IrBaAgH6 (F-43m, cubic) by PBEsol => directionally averaged hole effective mass (harmonic mean) 1.015 m0